Calculated properties

compound & space group & system & theory & average DOS within approximately ±0.4 eV of the Fermi level [states/eV per atom] \\
\hline
TaPt3Se8 & C2/m & +0.8% uniaxial strain along [001] & rMS-RPBEl & 0.276 \\
WHfS2Te2 & P-3m1 & at 3 GPa & rev-vdW-DF2 & 0.431 \\